With r²SCAN+rVV10, we obtain for the band of the Hf-O stretch of O bonded to Al and Hf (mixed with the antisymmetric Al-O stretch of O bonded to three Al and Hf; Al-O stretch of O bonded to three Al and Hf; one mode per cell) at the reacting site after the step HfCl3* → HfCl2* + Cl* (earlier: HfCl4 dissociates at its bond to Cl) on bare α-Al2O3(0001) (1.4 nm² cell) (remark: such values missed their lab check in r2SCAN+rVV10; other bonds also changed, which the equation doesn't show; the product may have lower forms; less sure, as it couples to atoms that were held) a harmonic frequency of 676 1/cm.
Calculations on the band of the bend of OH bonded to Si (the higher in wavenumber of 2 such; one mode per cell) at the reacting site before the step Zn-O-H* + Hf(NMe2)4 → Zn-O-Hf(NMe2)3* + HNMe2 (earlier: ZnMe2 binds at O-H and loses Me as CH4, then H2O replaces the grafted group's Me with OH, releasing CH4) on hydroxylated (101) face of α-cristobalite SiO2 with 4.9 OH nm⁻² present as single silanols (1.6 nm² surface cell) with rev-vdW-DF2 (remark: such values missed their lab check in r2SCAN+rVV10) yield a harmonic frequency of 1127 1/cm.
Calculations on the band of the Si-H stretch of SiH bonded to three Si (one mode per cell) at the reacting site after the step GeH3CH3(g) → GeH2CH3* + H* (at the two atoms of one dimer (bare Si and bare Si)) on adsorbate-free Si(001)-(2x1) (2.4 nm² surface cell) with rev-vdW-DF2 (remark: the product may have lower forms) yield a harmonic frequency of 2075 1/cm.
Calculations on the band of the Si-H stretch of SiH bonded to Hf and two O (one mode per cell) at the reacting site after the step O-H* + SiH3(NSi2H6) → O-SiH3* + disilazane on hydroxylated monoclinic HfO2(-111), with 2.3 terminal OH and 2.3 bridging OH per nm² (1.3 nm² cell) with PBEsol (remark: such values missed their lab check in r2SCAN+rVV10; the product may have lower forms) yield a harmonic frequency of 2124 1/cm.